{"formula": "GeO2 in non-crystalline form", "case": "reaction Ge-O + NH3 → Ge-NH2 + H-O of one molecule with one Ge-O bond, one 1.75 Å bond in a 160° Ge–O–Ge bridge, selected for low TS energy, attacked Ge center bearing 4 O, leaving O shared by 2 Ge, evaluated prior to the molecule's arrival", "xc": "r2SCAN+rVV10", "remark": "a learned potential made the glass", "Bader atomic charge Q of the attacked germanium centre [e]": 2.52, "Bader charge on the leaving O atom [e]": -1.30}